Calculated properties

Crystal & Space group & Method & Result \\
\hline
MgCoCm2O6 & P21/c & r2SCAN+U & O 2p PDOS per atom integrated over occupied states 5.0; centroid of the occupied O 2p PDOS (E_VBM = 0) -2.82 eV \\
Ti3TaC2 & R-3m & r²SCAN & mean imaginary dielectric constant ε₂ due to interband transitions at wavelengths of 800 to 2500 nm 26 \\